Hf2ZrTiSe8 in P2/m
functional: HSE06+D3
computed smallest direct gap: 0.878 eV

HgZnTe₂ in Pna2₁
functional: HISS
computed smallest direct gap: 1.329 eV

Ba₂Zn₂O₂SeTe in P3m1, (112̄0) facet, 6.3 Å thick layer
functional: HISS+SOC
computed smallest direct gap: 3.190 eV

AgCd₂AlSe₄ in I4̄2m, (100) facet, 12.0 Å thick layer
functional: DFT-r2SCAN
computed smallest direct gap: 1.493 eV

BaScAuTe3 in Cmcm, (110) surface, 4.2 Å film
functional: HSEsol
remark: doubtful: the cells may differ in a second way, such as a distortion that only some of them made, so their differences needn't come from the stated change
computed smallest direct gap: 1.245 eV

W2SeTe3 in Pmc21, sheet, 3 layers
functional: DFT-HSE06
computed smallest direct gap: 1.051 eV

BiInTe₃ in P2₁/m, free-standing 2D crystal, 2 layers thick
functional: HSE06+D3
computed smallest direct gap: 1.107 eV

InAlSe2 in P-1, (100) surface, 4.9 Å film
functional: WC
computed smallest direct gap: 1.495 eV

CsTlTe in P3m1, (112̄0) facet, 9.9 Å thick layer
functional: DFT-HSE06
computed smallest direct gap: 2.091 eV

K2NiF6 in Fm-3m, (110) surface, 8.6 Å film
functional: HISS
computed smallest direct gap: 5.312 eV

CsKNa₂Te₂ in P3̄m1, (101̄0) facet, 13.9 Å thick layer
functional: mBEEF
computed smallest direct gap: 1.655 eV

Ba₅Bi₂O₂ in C2/m
functional: N12
computed smallest direct gap: 0.759 eV